First-principles data

| Compound | Case | Theory | Remark | Result |
|---|---|---|---|---|
| amorphous HfO2 with 6.7 OH per nm² | reaction O-H* + Hf(NMe2)4 → O-Hf(NMe2)3* + HNMe2 (Hf(NMe2)4 = tetrakis(dimethylamido)hafnium) at a full inhibitor layer of 1-octanethiol (bound by OctSH + OH* → C8H17S* + H2O; 4.2 per nm²), less one molecule per cell,, 1.19 nm² cell | r2SCAN+rVV10 | an unconfirmed saddle; one patch of a glass that a learned potential made | Bader charge of the reacting O atom at the transition state -1.24 e; Bader charge of the reacting H atom at the transition state 0.59 e; Bader charge of the reacting Hf atom at the transition state 2.41 e; Bader charge of the reacting N atom at the transition state -1.23 e |
| amorphous SiO2 surface with an OH density of 4.1 nm⁻² | reaction O-H* + Si(NCO)4 → O-Si(NCO)3* + HNCO at a full inhibitor layer of (dimethylamino)trimethylsilane (bound by SiMe3(NMe2) + H* → SiC3H9* + C2H7N; 2.8 per nm²), less one molecule per cell,, 1.45 nm² supercell | r2SCAN+rVV10 | one patch of a glass that a learned potential made; the slab has a lower form | Bader charge of the reacting O atom at the transition state -1.57 e; Bader charge of the reacting H atom at the transition state 0.62 e; Bader charge of the reacting Si atom at the transition state 3.31 e; Bader charge of the reacting N atom at the transition state -1.64 e |